Calculated properties

When FeNaF₆ (R-3, rhombohedral) is calculated with DFT-HSE06 (remark: doubtful: it includes the strain energy of another functional's geometry), the formation energy per atom is -2.0 eV/atom.